Simulation summary

cubic ThPt2 [Fd-3m], (100) surface
functional: RPBE
energy of CH4's fragments side by side in RPBE: -0.13 eV

hexagonal ThRhSn [P-62m], (11-21) surface
functional: RPBE
remark: on the ThRh side of (11−21), nearest to Rh and Th
energy of CH4's fragments side by side in RPBE: 0.25 eV

cubic TbIrSb [F-43m], (110) surface
functional: RPBE
energy of CH4's fragments side by side in RPBE: 0.31 eV

orthorhombic AcRhZn [Pnma], (210) surface
functional: RPBE
remark: on (210), nearest to Ac and Rh
energy of CH4's fragments side by side in RPBE: 0.70 eV

tetragonal LaPtAgSn2 [P4/nmm], (112) surface
functional: RPBE
remark: on (112), nearest to Ag and Pt
energy of CH4's fragments side by side in RPBE: 1.22 eV

orthorhombic LaPt2Si [Cmcm], (010) surface
functional: RPBE
remark: on (010), nearest to Pt
energy of CH4's fragments side by side in RPBE: -0.03 eV

cubic yttrium dialuminide (YAl2) [Fd-3m], (111) surface
functional: RPBE
remark: on the Y side of (111), nearest to Al and Y
energy of CH4's fragments side by side in RPBE: 0.42 eV

cubic HfPd3 [Pm-3m], (111) surface
functional: RPBE
remark: on (111), nearest to Hf and Pd
energy of CH4's fragments side by side in RPBE: 0.49 eV